{"formula": "rutile-structured TiO2 with 2 yttrium substituted for titanium and 1 missing oxygen atom per 8 formula units", "case": "most stable configuration considered, (110) epilayer with -2% biaxial strain, P1 symmetry, undistorted rutile axes ordered so that a ≤ b, one domain, fixed cell, 0 K", "xc": "r²SCAN+rVV10 with PBEsol's Born charges and ε∞", "remark": "this method missed its lab check; a very soft mode makes the permittivity uncertain normal to the film; for one orientation of the dopants; the cell is polar, so this may be a frozen ferroelectric's response; undoped rutile TiO2 comes out much too soft", "orientationally averaged static dielectric constant": 31.4, "out-of-plane static κ": 14.8, "static dielectric constant along a": 29.7, "εb(0)": 24.1, "static permittivity εc": 40.4}
{"formula": "polar orthorhombic (Pca21) ZrO2 with Al on 3.12% of the cation sites, Sc on 3.12% of the cation sites and compensating vacancies on 1.56% of the O sites", "case": "stress-free, one quasi-random Zr30AlScO63 cell", "xc": "LDA", "mean static relative permittivity at constant strain": 25.5, "clamped static relative permittivity along a (long axis)": 21.7, "static dielectric constant along b at fixed strain": 26.3, "static dielectric constant along the polar c axis at fixed strain": 28.6}
{"formula": "La/Ta co-doped tetragonal Hf0.5Zr0.5O2 (P42/nmc) with 6.25% La and 6.25% Ta on the cation sites", "case": "coherent with the (001) plane of the polar phase at 0% biaxial strain, in its own most stable orientation, one SQS supercell (Hf14Zr14La2Ta2O64)", "xc": "GGA-PBEsol", "remark": "the same calculation in r2SCAN+rVV10 missed its lab check; the tetragonal cell is distorted, and is tetragonal only on average", "mean static relative permittivity at constant strain": 58.6, "static permittivity normal to the film at fixed strain, with its fourfold axis in the film's plane": 67.0, "lowest principal static dielectric constant at constant strain": 21.8, "middle principal static relative permittivity at fixed strain": 59.5, "highest principal component of the static clamped-strain permittivity": 94.5}
{"formula": "tetragonal (P42/nmc) HfO2 with Sr on 6.25% of the cation sites and compensating vacancies on 3.12% of the O sites", "case": "stress-free, one quasi-random Hf30Sr2O62 cell", "xc": "r²SCAN+rVV10", "remark": "this method missed its lab check; the tetragonal cell is distorted, and is tetragonal only on average; linear only in small fields", "mean static relative permittivity at constant strain": 33.6, "lowest principal static dielectric constant at constant strain": 26.2, "middle principal static relative permittivity at fixed strain": 29.2, "highest principal component of the static clamped-strain permittivity": 45.3}
{"formula": "polar orthorhombic (Pca21) HfO2 with Gd on 6.25% of the cation sites, Si on 3.12% of the cation sites and compensating vacancies on 1.56% of the O sites", "case": "stress-free, one quasi-random Hf29Gd2SiO63 cell", "xc": "LDA", "mean static relative permittivity at constant strain": 22.7, "clamped static relative permittivity along a (long axis)": 19.6, "static dielectric constant along b at fixed strain": 24.0, "static dielectric constant along the polar c axis at fixed strain": 24.5}
{"formula": "P21/c ZrO2 with 6.25% of the cations replaced by Si", "case": "coherent with the (111) plane of the polar phase at 0% biaxial strain, in its own most stable orientation, one SQS supercell (Zr30Si2O64)", "xc": "GGA-PBEsol", "remark": "not checked against measurements; the monoclinic phase is strongly distorted", "mean static relative permittivity at constant strain": 29.1, "clamped out-of-plane static permittivity, long axis ≈55° and twofold axis ≈55° from the film normal, normal within its acute angle": 24.1, "average high-frequency dielectric constant ε∞": 5.21, "lowest principal static dielectric constant at constant strain": 18.6, "middle principal static relative permittivity at fixed strain": 27.3, "highest principal component of the static clamped-strain permittivity": 41.4}
{"formula": "Hf0.5Zr0.5O2:Ca (Pca2₁, 3.12% cation-site substitution, 1.56% of O sites vacant for charge balance)", "case": "fully relaxed, single Zr16Hf15CaO63 SQS", "xc": "r²SCAN", "mean static relative permittivity at constant strain": 23.8, "clamped static relative permittivity along a (long axis)": 20.5, "static dielectric constant along b at fixed strain": 25.2, "static dielectric constant along the polar c axis at fixed strain": 25.5}
{"formula": "tetragonal (P42/nmc) HfO2 with Al on 6.25% of the cation sites and P on 6.25% of the cation sites", "case": "stress-free, one quasi-random Hf28Al2P2O64 cell", "xc": "r²SCAN", "remark": "the same calculation in r2SCAN+rVV10 missed its lab check; the tetragonal cell is distorted, and is tetragonal only on average", "mean static relative permittivity at constant strain": 27.3, "lowest principal static dielectric constant at constant strain": 19.3, "middle principal static relative permittivity at fixed strain": 29.1, "highest principal component of the static clamped-strain permittivity": 33.3}
{"formula": "rutile-phase TiO2 containing 1 La and 1 V in place of Ti atoms per 8 formula units", "case": "lowest-energy configuration found, relaxed to zero stress, space group P1, ideal rutile axes with a ≤ b, single domain at 0 K and constant strain", "xc": "r²SCAN+rVV10 with PBEsol's Born charges and ε∞", "remark": "this method missed its lab check; the rutile cell is partly reconstructed; the cell is polar, so this may be a frozen ferroelectric's response; undoped rutile TiO2 comes out much too soft", "orientationally averaged static dielectric constant": 34.7, "static dielectric constant along a": 33.3, "εb(0)": 34.3, "static permittivity εc": 36.4}
{"formula": "perovskite-phase SrHfO3 with 2 yttrium substituted for strontium and 1 strontium vacancy for every 8 formula units", "case": "most stable configuration found, fully relaxed, Pm symmetry, pseudocubic a ≤ b ≤ c, clamped single-domain values at 0 K", "xc": "GGA-PBEsol", "remark": "the same calculation in r2SCAN+rVV10 missed its lab check", "orientationally averaged static dielectric constant": 25.3, "static dielectric constant along a": 28.4, "εb(0)": 24.4, "static permittivity εc": 23.0}
{"formula": "P42/nmc HfO2 containing 6.25 cation% Y, 3.12 cation% Ti and compensating vacancies on 1.56% of O sites", "case": "fully relaxed, single Hf29Y2TiO63 SQS", "xc": "GGA-PBEsol", "remark": "the same calculation in r2SCAN+rVV10 missed its lab check", "mean static relative permittivity at constant strain": 41.4, "lowest principal static dielectric constant at constant strain": 22.2, "middle principal static relative permittivity at fixed strain": 49.8, "highest principal component of the static clamped-strain permittivity": 52.1}
{"formula": "t-Hf0.5Zr0.5O2 (space group P42/nmc) with uncompensated vacancies on 1.56% of the O sublattice", "case": "fully relaxed, single Hf16Zr16O63 SQS", "xc": "LDA", "remark": "the same calculation in r2SCAN+rVV10 missed its lab check; functionals disagree widely", "mean static relative permittivity at constant strain": 47.8, "lowest principal static dielectric constant at constant strain": 19.3, "middle principal static relative permittivity at fixed strain": 61.0, "highest principal component of the static clamped-strain permittivity": 63.1}
{"formula": "Y-doped monoclinic ZrO2 (P21/c) with Y on 6.25% of cation sites and charge-compensating vacancies on 1.56% of O sites", "case": "coherent with the (001) plane of the polar phase at +3% biaxial strain, in its own most stable orientation, one SQS supercell (Zr30Y2O63)", "xc": "r²SCAN+rVV10", "remark": "not checked against measurements", "mean static relative permittivity at constant strain": 19.7, "εzz(0) at fixed strain, z along the film normal, long and twofold axes perpendicular to z": 21.4, "average high-frequency dielectric constant ε∞": 4.76, "lowest principal static dielectric constant at constant strain": 17.1, "middle principal static relative permittivity at fixed strain": 20.6, "highest principal component of the static clamped-strain permittivity": 21.5}
{"formula": "perovskite SrTiO3:Zn,La (1 Zn_Ti + 2 La_Sr per 8 f.u.)", "case": "most stable configuration found, fully relaxed, P1 symmetry, pseudocubic a ≤ b ≤ c, clamped single-domain values at 0 K", "xc": "LDA", "remark": "the same calculation in r2SCAN+rVV10 missed its lab check; the cell is polar, so this may be a frozen ferroelectric's response; omits the quantum motion that keeps real SrTiO3 non-polar", "orientationally averaged static dielectric constant": 144, "static dielectric constant along a": 123, "εb(0)": 187, "static permittivity εc": 121}
{"formula": "Hf0.5Zr0.5O2:Sr (Pca2₁, 3.12% cation-site substitution, 1.56% of O sites vacant for charge balance)", "case": "(111) film, +1% biaxial strain, one Zr16Hf15SrO63 SQS", "xc": "r²SCAN+rVV10", "remark": "not checked against measurements", "mean static relative permittivity at constant strain": 24.1, "εzz^S (static, z along the film normal)": 23.6, "average high-frequency dielectric constant ε∞": 4.84, "clamped static relative permittivity along a (long axis)": 20.9, "static dielectric constant along b at fixed strain": 25.5, "static dielectric constant along the polar c axis at fixed strain": 25.9}
{"formula": "anatase cell of 8 TiO2 units with 1 N and 1 F occupying O positions", "case": "lowest arrangement found, stress-free, space group Cmm2, the ideal anatase cell's axes a ≤ b, single domain at 0 K and fixed strain", "xc": "LDA", "remark": "the same calculation in r2SCAN+rVV10 missed its lab check", "orientationally averaged static dielectric constant": 43.0, "static dielectric constant along a": 48.7, "εb(0)": 54.7, "static permittivity εc": 25.7}
{"formula": "Si-doped tetragonal HfO2 (P42/nmc) with 9.38% of the cation sites substituted", "case": "fully relaxed, single Hf29Si3O64 SQS", "xc": "r²SCAN", "remark": "the same calculation in r2SCAN+rVV10 missed its lab check; the tetragonal cell is distorted, and is tetragonal only on average", "mean static relative permittivity at constant strain": 30.8, "lowest principal static dielectric constant at constant strain": 17.9, "middle principal static relative permittivity at fixed strain": 34.9, "highest principal component of the static clamped-strain permittivity": 39.7}
{"formula": "Sc-doped anatase TiO2 with 2 Sc on the Ti sublattice and 2 H at interstitial sites per 8 f.u.", "case": "lowest-energy config. found, stress = 0, SG P-1, ideal anatase axes, a ≤ b, single domain, const. strain, T = 0 K", "xc": "r²SCAN+rVV10 with PBEsol's Born charges and ε∞", "remark": "this method missed its lab check", "orientationally averaged static dielectric constant": 36.7, "static dielectric constant along a": 45.5, "εb(0)": 46.3, "static permittivity εc": 18.3}
{"formula": "Ca-doped monoclinic HfO2 (P21/c) with Ca on 3.12% of cation sites and charge-compensating vacancies on 1.56% of O sites", "case": "fully relaxed, single Hf31CaO63 SQS", "xc": "r²SCAN", "mean static relative permittivity at constant strain": 17.5, "lowest principal static dielectric constant at constant strain": 14.6, "middle principal static relative permittivity at fixed strain": 18.3, "highest principal component of the static clamped-strain permittivity": 19.6}
{"formula": "perovskite SrTiO3 with 1 Mg for Ti and 1 O vacancy in 4 formula units", "case": "lowest arrangement found, stress-free, space group Pm, pseudocubic axes a ≤ b ≤ c, single domain at 0 K and fixed strain", "xc": "GGA-PBEsol", "remark": "the same calculation in r2SCAN+rVV10 missed its lab check; a very soft mode makes the permittivity uncertain along one axis; the cell is polar, so this may be a frozen ferroelectric's response; omits the quantum motion that keeps real SrTiO3 non-polar", "orientationally averaged static dielectric constant": 141, "static dielectric constant along a": 78.6, "εb(0)": 122, "static permittivity εc": 224}
{"formula": "rutile TiO2 with 1 Al for Ti and 1 F for O in 8 formula units", "case": "lowest arrangement found, (110) film clamped to the lattice of MoO2, space group P1, the ideal rutile cell's axes a ≤ b, single domain at 0 K and fixed strain", "xc": "GGA-PBEsol", "remark": "the same calculation in r2SCAN+rVV10 missed its lab check; the cell is polar, so this may be a frozen ferroelectric's response; undoped rutile TiO2 comes out much too soft", "orientationally averaged static dielectric constant": 58.7, "out-of-plane static κ": 54.9, "static dielectric constant along a": 45.8, "εb(0)": 51.0, "static permittivity εc": 79.3}
{"formula": "P42/nmc HfO2 containing 6.25 cation% Al, 6.25 cation% Y and compensating vacancies on 3.12% of O sites", "case": "fully relaxed, single Hf28Al2Y2O62 SQS", "xc": "GGA-PBEsol", "remark": "the same calculation in r2SCAN+rVV10 missed its lab check; the tetragonal cell is distorted, and is tetragonal only on average", "mean static relative permittivity at constant strain": 27.7, "lowest principal static dielectric constant at constant strain": 23.8, "middle principal static relative permittivity at fixed strain": 25.9, "highest principal component of the static clamped-strain permittivity": 33.3}
{"formula": "anatase TiO2 with 4 Ce for Ti in 8 formula units", "case": "one quasi-random cell, stress-free, space group P21, the ideal anatase cell's axes a ≤ b, single domain at 0 K and fixed strain", "xc": "r²SCAN+rVV10 with PBEsol's Born charges and ε∞", "remark": "this method missed its lab check; the anatase cell is probably only metastable; the anatase cell is partly reconstructed; functionals disagree on how polar it is", "orientationally averaged static dielectric constant": 26.2, "static dielectric constant along a": 24.7, "εb(0)": 24.7, "static permittivity εc": 29.1}
{"formula": "Ca/Nb co-doped tetragonal ZrO2 (P42/nmc) with 3.12% Ca and 6.25% Nb on the cation sites", "case": "fully relaxed, single Zr29Nb2CaO64 SQS", "xc": "HSE", "remark": "the same calculation in r2SCAN+rVV10 missed its lab check", "mean static relative permittivity at constant strain": 48.9, "lowest principal static dielectric constant at constant strain": 20.1, "middle principal static relative permittivity at fixed strain": 59.0, "highest principal component of the static clamped-strain permittivity": 67.6}